DFT results

Formula  Case  Method  Remark  Spin density integrated over the atom's Voronoi cell [electrons]
Si  Al–B complex (Al(Si)–B(Si)), charge -1, spin 1/2, about C3v symmetry, nucleus: Si with 4 Si at 2.36 to 2.40 Å, 3.61 Å from the atom with the most spin, mean of 3 alike  DD-PBE0 on HSE06 geometries  probably depends on the cell's size  0.039